Computed values

When the lithium radium americium oxide LiRa2AmO6 in Fm-3m is calculated with r2SCAN, the enthalpy of formation is -2.5 eV per atom.
When the Fe-Co compound Fe7Co in I4/mmm is calculated with r2SCAN, the enthalpy of formation is -0.1 eV per atom.
When the manganese niobium sulfide MnNbS4 in C2/m is calculated with r2SCAN+rVV10, the enthalpy of formation is -1.0 eV per atom.
When Heusler Fe2TiSn in Fm-3m is calculated with r2SCAN, the enthalpy of formation is -0.1 eV per atom.
We ran r2SCAN+U on the cesium zinc manganese fluoride CsZnMnF6 in Imma and found that its enthalpy of formation is -2.9 eV per atom.
We ran r2SCAN on Nb3SiB in Cmcm and found that its enthalpy of formation is -0.7 eV per atom.
We ran r2SCAN on the lanthanum palladium copper phosphide La2Pd3CuP4 in P-4m2 and found that its enthalpy of formation is -1.0 eV per atom.
We ran r2SCAN+rVV10 on the rubidium plutonium tin telluride Rb2PuSnTe4 in P2/m and found that its enthalpy of formation is -1.0 eV per atom.
We ran r2SCAN+rVV10 on FrCeZnTe3 in Cmcm and found that its enthalpy of formation is -1.3 eV per atom.
When Nb4C2BiAs in P-6m2 is calculated with r2SCAN, the enthalpy of formation is -0.5 eV per atom.
We ran r2SCAN on Ti2As in I4/mmm and found that its enthalpy of formation is -0.9 eV per atom.
When Au2CuGa in P4/mmm is calculated with r2SCAN, the enthalpy of formation is -0.1 eV per atom.
When the potassium manganese telluride K6MnTe4 in P63mc is calculated with r2SCAN+rVV10, the enthalpy of formation is -1.2 eV per atom.
When the Ti-V-Zn compound Ti4VZn5 in Pmmm is calculated with r2SCAN, the enthalpy of formation is -0.2 eV per atom.
We ran r2SCAN+U on the terbium chromium oxide TbCrO4 in I4122 and found that its enthalpy of formation is -2.8 eV per atom.
We ran r2SCAN on the calcium platinum silicide Ca2Pt3Si5 in Ibam and found that its enthalpy of formation is -0.9 eV per atom.
We ran r2SCAN on the nickel zinc phosphide Ni20Zn3P6 in Fm-3m and found that its enthalpy of formation is -0.4 eV per atom.
We ran r2SCAN+rVV10 on Rb3La2SmS6 in C2/m and found that its enthalpy of formation is -2.2 eV per atom.
When BiCsGeCl6 in P312 is calculated with r2SCAN+rVV10, the enthalpy of formation is -1.4 eV per atom.
When the calcium scandium antimonide CaScSb2 in R-3m is calculated with r2SCAN+rVV10, the enthalpy of formation is -1.0 eV per atom.
When the rubidium rhenium selenide Rb2Re3Se6 in C2/c is calculated with r2SCAN+rVV10, the enthalpy of formation is -0.8 eV per atom.
We ran r2SCAN+rVV10 on TlBrCl4 in C2/c and found that its enthalpy of formation is -0.6 eV per atom.
We ran r2SCAN on Ti2PdZn in I4/mmm and found that its enthalpy of formation is -0.4 eV per atom.
When SnIn2TeO8 in Cmmm is calculated with r2SCAN, the enthalpy of formation is -1.6 eV per atom.